Simulation summary

formula	space group	functional	remark	result
Mg₂BN₂Br	C2/c	HSE06	without LO-TO splitting	highest zone-center phonon frequency 1763 cm-1
In2B2AsSb3	Pmm2	PET-OMAD-S (machine-learned potential)	-	shear modulus (Hill average) 26.96 GPa; Young's modulus (Hill average) 71.19 GPa; Poisson's ratio (Hill average) 0.320; Vickers hardness (empirical estimate) 4.071 GPa; longitudinal speed of sound in a polycrystal 4.111 km/s; transverse speed of sound in a polycrystal 2.114 km/s
Cs₂LaAgI₆	P3̄m1	r2SCAN	-	hole mass (harmonic mean over directions) 1.322 m_e
AgMnInSe₃	P1	r2SCAN	-	shear modulus (Hill average) 13.61 GPa; Young's modulus (Hill average) 37.49 GPa; highest zone-centre vibration of the computed cell 231.2 cm⁻¹; largest spin moment on one atom 4.381 μB; Poisson's ratio (Hill average) 0.377; longitudinal speed of sound in a polycrystal 3.618 km/s